First-principles data

| Compound | Case | Theory | Remark | Energy relative to the rutile phase [meV per formula unit] |
|---|---|---|---|---|
| α-PbO2-type (TiO2)_12 cell with Mg occupying 4 and Sb occupying 8 of the Ti positions | lowest arrangement found, stress-free | DFT-LDA | the same calculation in r2SCAN+rVV10 missed its lab check; these methods wrongly put other TiO2 phases below rutile; the α-PbO2-type cell's phonons weren't tested | 166.1 |
| anatase cell of 16 TiO2 units with scandium replacing 1 of the titanium atoms and 1 Li in the interstices | lowest arrangement found, stress-free | GGA-PBEsol | the same calculation in r2SCAN+rVV10 missed its lab check; the rutile cell can't hold a distortion that may lower it; these methods wrongly put other TiO2 phases below rutile | -76.6 |